{"compound": "4H-silicon carbide", "space_group": "No. 186", "system": "Sb substitutional on Si (Sb_Si) (site 1 of 2), substituted fraction x = 1/16", "method": "r2SCAN", "substitution energy [eV]": 5.19}
{"compound": "Ga2In3As5", "space_group": "Cm", "system": "Ge substituting for In (site 3 of 3), 1 in 9", "method": "rev-vdW-DF2", "remark": "doubtful: it includes the strain energy of another functional's geometry", "substitution energy [eV]": 0.56}
{"compound": "MgScGaSnN4", "space_group": "No. 6", "system": "Si substitutional on N (Si_N) (next to 1 Ga, 2 Mg and 1 Sn), +3.6% biaxial strain in the (100) plane (indexed on the ordered cell), 1 in 16", "method": "MACE-MPA-0 (machine-learned potential)", "substitution energy [eV]": 3.45}
{"compound": "rhombohedral cesium germanium tribromide", "space_group": "No. 160", "system": "Ag substitutional on Ge (Ag_Ge), substituted fraction x = 1/7", "method": "MACE-MPA-0 (machine-learned potential)", "substitution energy [eV]": 0.56}